First-principles data

| crystal | system | theory | remark | valence band maximum relative to the Fermi level [eV] | E_CBM − EF [eV] |
|---|---|---|---|---|---|
| 1.3×10²¹ cm⁻³ Al-doped SiC (polytype 4H, P63mc, Si-site dopant fraction 2.78%) | periodic supercell, dopant charge state q = 0, h site next to 4 C, undoped r2SCAN cell parameters, site point group 3m, SOC not included | TASK on r²SCAN geometries | not checked against measurements; another form is close in energy, and other methods may prefer it | 0.175 | 3.095 |
| arsenic-doped 2H-MoS2 (P63/mmc) at a doping level of 3.7×10²⁰ atoms/cm³ (1% S-site substitution) | bulk layered structure, periodically repeated neutral impurities, r2SCAN+rVV10 lattice of the pure host, spin-orbit coupling not included | LAK on r²SCAN+rVV10 geometries | not checked against measurements | 0.227 | 1.277 |